Computed values

When gaseous MoCl5(thf)⁺ (singlet, cation of: pentachloro(tetrahydrofuran)molybdenum) is calculated with ωB97X-D3(BJ), the shortest Mo-Cl distance (center to ligand) is 2.168 Å, the longest Mo-Cl distance (center to ligand) is 2.239 Å, the Mo-O distance is 2.179 Å, the smallest Cl-Mo-Cl angle is 89 degrees, the largest Cl-Mo-Cl angle is 167 degrees and the smallest Cl-Mo-O angle is 84 degrees.